DFT results

We ran r2SCAN+rVV10 on I-4 Hg2GeSe4(001) on Pbcm CaNb2O4(100) and found that its work of separation is 1.28 J/m^2 and its shortest interatomic distance across the interface is 2.63 Å. We ran r2SCAN+rVV10 on hexagonal BN(0001) on rhombohedral GeSb₂Te₄(0001) and found that its work of separation is 0.29 J/m^2, its shortest interatomic distance across the interface is 3.66 Å and its interface dipole potential step ΔV is -0.28 eV. When orthorhombic V₃B₄(001) on orthorhombic Cr₃C₂(001) is calculated with r2SCAN+rVV10, the work of separation is 4.92 J/m^2, the shortest interatomic distance across the interface is 2.17 Å and the contact potential difference V_CPD is -0.90 eV. When P42/nmc Nb4O5(100) on Pm-3m CuAu3(110) is calculated with r2SCAN+rVV10, the work of separation is 3.20 J/m^2, the shortest interatomic distance across the interface is 2.02 Å and the contact potential difference V_CPD is -1.09 eV. When V(110) on a Ti-terminated 211 MAX-type Ti₂AlN(0001) substrate is calculated with r2SCAN+rVV10, the work of separation is 5.04 J/m^2, the adhesion energy Wad (capped at twice the metal's surface energy) is 5.04 J/m^2, the contact angle θ is 44 ° and the film–substrate separation is 2.33 Å. We ran r2SCAN+rVV10 on cubic Nb₃Sn(111) on rhombohedral Sb₂Te₃(0001) (remark: this method failed a lab check: work of separation) and found that its work of separation is 2.61 J/m^2. When B2 HoMg(100) on rock-salt ErAs(100) is calculated with r2SCAN+rVV10, the work of separation is 1.60 J/m^2, the shortest interatomic distance across the interface is 2.83 Å and the contact potential difference V_CPD is -1.04 eV. When ZrSi2-type HfGe₂(010) on hexagonal Ni₃N(0001) is calculated with r2SCAN+rVV10, the work of separation is 3.96 J/m^2, the shortest interatomic distance across the interface is 2.38 Å and the contact potential difference V_CPD is -1.56 eV. We ran r2SCAN+rVV10 on tetragonal CdZnTe₂(112) [zincblende (110)] on cubic Gd₂O₃(110) and found that its work of separation is 0.59 J/m^2, its shortest interatomic distance across the interface is 1.97 Å and its interface dipole potential step ΔV is 1.81 eV. We ran r2SCAN+rVV10 on hexagonal Zr₅Si₃(101̄0) on cubic HoTl(100) and found that its work of separation is 3.09 J/m^2, its shortest interatomic distance across the interface is 2.91 Å and its contact potential difference V_CPD is 0.40 eV. When Au(001) on B-ended W2B(001) (CuAl2 structure) is calculated with r2SCAN+rVV10, the work of separation is 2.77 J/m^2, the adhesion energy Wad (capped at twice the metal's surface energy) is 2.77 J/m^2, the contact angle θ is 9 ° and the film–substrate separation is 1.63 Å. When Cd(0001) on LaOBr(001) (matlockite structure) is calculated with r2SCAN+rVV10 (remark: this method failed a lab check: a work of adhesion's change between two substrates), the work of separation is 0.29 J/m^2, the adhesion energy Wad (capped at twice the metal's surface energy) is 0.29 J/m^2 and the contact angle θ is 112 °. When Cmcm ZrSi2(001) on P21/c ZrO2(110) is calculated with r2SCAN+rVV10 (remark: this method failed a lab check: work of separation), the work of separation is 1.43 J/m^2. We ran r2SCAN+rVV10 on orthorhombic W₂C(010) on hexagonal C(0001) and found that its work of separation is 0.80 J/m^2, its shortest interatomic distance across the interface is 2.48 Å and its contact potential difference V_CPD is 0.16 eV. When cubic CdS(100) on cubic CuBr(100), coincidence cell 2 is calculated with r2SCAN+rVV10, the work of separation is 1.54 J/m^2, the shortest interatomic distance across the interface is 2.18 Å and the interfacial dipole shift is 0.15 eV. We ran r2SCAN+rVV10 on C15 LuIr₂(100) on orthorhombic Y₃TaO₇(010) (remark: this method failed a lab check: work of separation) and found that its work of separation is 2.32 J/m^2.